Calculated properties

amorphous SiO2 with 4.1 OH per nm², reaction [C6H4N3]* + HfCl4 → Cl* + [C6H4N3]HfCl3 at a full inhibitor layer of benzotriazole (bound by benzotriazole + OH* → C6H4N3* + H2O; 2.1 per nm²), less one molecule per cell,, 1.45 nm² cell, gas at 10 Pa by transition-state theory on r2SCAN+rVV10 (remark: not checked against measurements; an unconfirmed saddle; one patch of a glass that a learned potential made; the reference layer relaxed to a lower form; the slab has a lower form; with estimated vibrations) → log10(r_net / s⁻¹) per site at 150 °C, competing reactions neglected -7.6, log10(r_net / s⁻¹) per site at 250 °C, competing reactions neglected -3.7, log10(r_net / s⁻¹) per site at 350 °C, competing reactions neglected -2.4
the reaction SiH2* → SiH* + H* on Si-terminated C49-TiSi2(021) (axes a < c < b) by optB88-vdW//rev-vdW-DF2 (remark: not checked against measurements) → reaction energy at infinite separation of the adsorbed species -0.42 eV
the aqueous cleavage of the B-F bond of [B(OH)3-F]⁻ by water, 3 further explicit waters, in pure water, dissociative path by ωB97M-V/SMD//B3LYP-D4 (remark: this method missed its lab check) → electronic energy ΔE of the prereaction complex referenced to the free reactants -45.3 kJ mol⁻¹, electronic energy of the first transition state relative to the separated reactants (B-F breaks) -14.1 kJ/mol, electronic energy of the intermediate relative to the separated reactants (with the bond broken and nothing in its place) -44.7 kJ/mol, TS2 electronic energy referenced to the free reactants (B-O bond-forming step) -11.9 kJ mol⁻¹, electronic energy ΔE of the product complex referenced to the free reactants -10.0 kJ mol⁻¹
reduced-density amorphous InGaZnO₄ (ρ = 4.75 g cm⁻³), Zn atom (bonded to 4 O; 3.32 Å from the defect) at an O vacancy (charge +2; the missing O was bonded to 2 In and 2 Zn; nearest metals Zn at 1.9 Å, Zn at 2.3 Å, In at 2.3 Å, In at 3.0 Å and Zn at 3.3 Å) by r²SCAN (remark: not checked against measurements; a learned potential made the glass; the structure isn't a minimum in HSE06; includes a lasting rearrangement of the glass; without the cell's charged background, about 0.2 eV higher per unit of positive charge; with the core hole its sign may differ) → initial-state Zn 1s core-level shift (CLS) from the mean Zn binding energy in the defect-free film 0.19 eV, initial-state ΔBE(Zn 1s) vs. the same atom without the defect -0.20 eV
Si-rich hydrogenated amorphous silicon nitride (a-SiN:H, 13 at.% H, Si₅₂N₅₆H₁₆ supercell), reaction Si-Si + H2O → Si-OH + H-Si of one molecule with one Si-Si bond, at one 2.34 Å bond picked as typical, with the attacked Si bonded to 3 N and 1 Si, and the leaving Si to 2 N and 2 Si at angles of 98°, 118° and 121° to the bond, in the product by r2SCAN+rVV10 (remark: the glass is a bond-switching model) → separation between the attacked Si and the departing Si 2.94 Å, Si(attacked)–O(molecule) distance 1.68 Å, distance between the O of the molecule and the transferred H 2.24 Å, distance of the transferred hydrogen atom from the leaving silicon atom 1.46 Å
gas-phase dissociation GaMe2(CH2SiMe3)⁻ → GaMe2 + CH2SiMe3⁻ by ωB97M-V//ωB97X-D3(BJ) (remark: not checked against measurements; the ion is at best metastable) → fragmentation energy at 0 K 2.39 eV
cubic Rh in Fm-3m, cleavage through a sheet of Li on Rh sites in the (111) plane, 4.0 Li per nm² or 1 per 4 primitive cells of the plane, neutral cell, cut between atomic planes 2.19 Å apart by r2SCAN+rVV10 on r2SCAN geometries (remark: not checked against measurements) → change in rigid work of separation per Li atom relative to the pure crystal -0.41 eV, peak cohesive stress in unrelaxed cleavage, approximated by the stress at r2SCAN's peak-stress opening 34.1 GPa, estimated change in peak cohesive stress (σ_max − σ_max,pure)/σ_max,pure at the r2SCAN peak-traction opening -8.0 %
HfO₂(001) (monoclinic, hydroxylated, bridging OH at 7.6 nm⁻²), surface Hf atom (bonded to 6 O, and to N of the adsorbate; 0.9 Å below the adsorbate-free surface's top heavy atom) beside the adsorbed product of the step O-H* + Hf(NMe2)4 → O-Hf(NMe2)3* + HNMe2, coverage 0.95 per nm² by HSE06 ΔSCF on r2SCAN+rVV10 geometries (remark: its lab check passed, but had no case like this; the product may have lower forms; less sure for a transition metal in a compound) → Hf 4f7/2 binding energy shift relative to the substrate peak -0.03 eV
MoCpN adsorbed on Mo(111) by rev-vdW-DF2 (remark: this method missed its lab check) → energy of formation from Mo(s), CH₄(g), NH₃(g) and H₂(g) 2.97 eV
amorphous Ga-Zn oxide (Ga:Zn = 2:1), Ga atom (bonded to 4 O; 3.72 Å from the defect) at an O vacancy holding one H (charge +1; as H on metal; the missing O was bonded to 2 Ga and 1 Zn; nearest metals Ga at 1.8 Å, Zn at 2.2 Å, Ga at 2.8 Å, Ga at 3.1 Å and Ga at 3.3 Å) by HSE06 on r2SCAN geometries (remark: such values missed their lab check; a learned potential made the glass; the sign means little, as η is near 1) → ⁷¹Ga QCC (C_Q) 22.1 MHz
SiMe3(NHSiMe3) adsorbed on Ru(0001), with a quarter layer of O in hcp hollows (2×2), coverage 0.99 per nm², intact by vdW-DF2 (remark: not checked against measurements) → ΔE_ads (negative means binding) -0.84 eV
hydrogenated amorphous carbon with 36 atomic percent hydrogen (simulated as C₉₆H₅₄), one Cl2 molecule, at one cell's lowest site, centred 1.5 Å from the nearest atom of the undisturbed glass, closest contact Cl to H 2.18 Å by r2SCAN+rVV10 (remark: not checked against measurements; the glass is a bond-switching model; for the intact gas, which may also react with the glass) → incorporation energy relative to the isolated gas species (negative if bound) 1.48 eV, vibrational zero-point contribution to the solution energy E_sol 0.05 eV
(10-10) face of wurtzite-phase ZnO, initially adsorbate-free, following hydrogen uptake of 1.5 atoms/nm², 1.34 nm² cell by RPBE//r2SCAN+rVV10 → change in vacuum level on surface modification, aligned to the potential in the slab interior 0.12 eV
aqueous [Zn(CH₄N₂S)(H₂O)₅]²⁺ ion, octahedral, singlet, ligand bound by 1 S; ligand, in any protonation state: thiourea by B3LYP-D4/C-PCM with no outer waters → internuclear distance between the most positively charged H and the O bonded to it 0.972 Å, zero-point energy (ZPE) 486.0 kJ mol⁻¹, coordination number of Zn 6
corundum-type Ga₂O₃, Nᵢ defect by r²SCAN → nitrogen Bader net charge at a total defect charge of +5 0.92 e, nitrogen Bader net charge at a total defect charge of +3 0.39 e, nitrogen Bader net charge at a total defect charge of +1 -0.20 e, nitrogen Bader net charge at a total defect charge of 0 -0.63 e, nitrogen Bader net charge at a total defect charge of -1 -0.94 e
TiN(111), with a full layer of NH in the places of the next N, reaction N-H* + Hf(NMe2)4 → N-Hf(NMe2)3* + HNMe2 (Hf(NMe2)4 = tetrakis(dimethylamido)hafnium), 0.93 nm² cell, gas at 10 Pa by transition-state theory on r2SCAN+rVV10 (remark: this method missed its lab check on sticking probabilities; crowded by its periodic images; includes a surface proton's move) → log10(r_net / s⁻¹) per site at 150 °C, competing reactions neglected -3.1, log10(r_net / s⁻¹) per site at 250 °C, competing reactions neglected -3.5, log10(r_net / s⁻¹) per site at 350 °C, competing reactions neglected -3.7, log10(r_net / s⁻¹) per site at 450 °C, competing reactions neglected -3.8